## La₃NiPt₂Zn₃ [P-62m]
r2SCAN results
energy width ΔE of the hyperbolic window: 0.00 eV
average interband dielectric loss factor ε″ over the 800–2500 nm band: 42